* unsupported 6-cation-layer ZrO2 (-111) slab cleaved from the monoclinic P21/c phase, bare slab, 1 Zn_Zr + 1 V_O per 44 Å² cell, Zn in the topmost cation layer: PBEsol on r2SCAN+rVV10 geometries (remark: not checked against measurements) incorporation energy of Zn from wurtzite ZnO, with monoclinic ZrO2 as by-product 0.388 eV per Zn, change in E_vac(dopant side) − E_vac(far side) due to doping 0.08 eV